InScO3 (indium scandium oxide) in No. 161 / MACE-MPA-0 (machine-learned potential) / GH: 71.37 GPa / Young's modulus (Voigt–Reuss–Hill average): 186.7 GPa / elastic modulus C11: 274.4 GPa / elastic modulus C12: 134.2 GPa / elastic modulus C13: 103.9 GPa / elastic modulus C33: 234.2 GPa